DFT results

Calculations on the (010) surface of SrAg2SiSe4 (I222) (ending in 2 Se over SrAg2Si) with r2SCAN+rVV10 yield a surface energy σ of 0.4 J m-2.

With r²SCAN, we obtain for AlZr4N3 (P63/mmc) a Zr–N nearest-neighbor distance of 2.26 angstrom and an Al–Zr nearest-neighbor distance of 2.98 angstrom.

Calculations on a substitutional W impurity at the Ta site (W_Ta) in Mg2TaN3 (C2/m, No. 12) with HSE (remark: further charges may be stable) yield a (+/0) donor level above the valence band of 1.80 eV, a (+/0) donor level below the conduction band of 0.34 eV, a (0/−) acceptor level above the valence band of 2.01 eV and a (0/−) acceptor level below the conduction band of 0.12 eV.

Calculations on a randomly mixed alloy of BaxSr1−xCu2O2 (x = 0.5) (I4_1/amd, No. 141) with r²SCAN yield an atomic volume of 16 Å³ per atom.

With r2SCAN with HSE06 band edges, we obtain for a substitutional F impurity at the O site (F_O) in cerussite (PbCO3) (Pnma, No. 62) (8d site (0.09, 0.04, 0.82)) a (+/−) transition level above the valence band of 3.17 eV and a (+/−) transition level below the conduction band of 1.46 eV.

Calculations on the (0001) surface of Nb5Si3 (P63/mcm) (ending in half a plane of Nb over Nb3Si3) with r²SCAN yield an azimuthally averaged tensile surface stress of 1.9 N/m.

With r2SCAN with HSE06 band edges, we obtain for F on O's site in LiBO2 (I-42d) (remark: further charges may be stable) a ZPL for capture of a valence-band hole (initial charge state -1) of 6.60 eV, a lattice reorganization energy λ (h⁺ capture, initial q = -1) of 3.30 eV, a ⟨ħω⟩ (h⁺ capture, initial q = -1) of 96 meV, a classical barrier for nonradiative hole capture in charge state -1 of 0.83 eV, a PL peak position for radiative hole capture by the -1 charge state of 3.30 eV and an emission linewidth at 300 K for hole capture by the -1 charge state of 1.36 eV.

Calculations on the (100) surface of Sr2Hf3O8 (C2/m) (ending in Sr over 4 O) with r²SCAN yield an outward displacement of the outermost Sr atoms relative to the slab centre of -0.34 angstrom.